Simulation summary

With r2SCAN+rVV10, we obtain for tetragonal Ba2TaSe2S2 in I4/mmm, tetragonal an EFG tensor eigenvalue V_zz for Ba of 0.11 ×10²¹ V/m², a (V_xx − V_yy)/V_zz at the Ba site of 0.00, a magnitude of C_Q(Ba) of 0.620 MHz, a highest NQR transition frequency for Ba of 0.310 MHz, an EFG tensor eigenvalue V_zz for Ta of 11.2 ×10²¹ V/m² and a (V_xx − V_yy)/V_zz at the Ta site of 0.00.